DFT results

Crystal	Space group	Method	ΔE_f [eV/atom]	experimental value
chalcopyrite CuAlSe₂	-	HSE06+D3	-0.76	-
spinel MgGa₂O₄	#227	r2SCAN	-2.37	-
chalcopyrite ZnSiP₂	#122	r2SCAN+rVV10	-0.40	formation enthalpy -123.9 kJ/mol
CaNd8S9F8	I4mm	r2SCAN	-3.26	-